First-principles data

AgScTe$_{2}$ (P$\bar{4}$m2)
functional: MS2
remark: doubtful: it includes the strain energy of another functional's geometry
enthalpy of formation: -0.64 eV/atom